Calculated properties

amorphous InGaZnO₄ generated with a cooling rate of 270 K/ps, In atom (bonded to 5 O; to 4 O without the defect; 2.86 Å from the defect) at interstitial H (charge -1; as a hydroxyl; nearest metals Ga at 2.3 Å, Ga at 2.6 Å, In at 2.9 Å, Ga at 2.9 Å and Zn at 3.0 Å) | r²SCAN (remark: not checked against measurements; a learned potential made the glass; metals trap two of the electrons, and in HSE06 such forms are almost never as stable as charge +1; includes a lasting rearrangement of the glass; without the cell's charged background, about 0.2 eV higher per unit of positive charge; with the core hole its sign may differ) | In 1s binding energy shift without final-state effects, relative to the In average in the defect-free film -0.10 eV | initial-state indium 1s core-electron binding energy minus that of the same atom without the defect -0.15 eV
2H-WS₂, substitutional Li impurity at the W site, Δμ_i = 0 for all elements, relative to the elemental phases | r²SCAN+rVV10 with HSE06 band edges (remark: not checked against measurements) | midgap formation energy 3.56 eV | favored charge state for the Fermi level at the gap center -1 e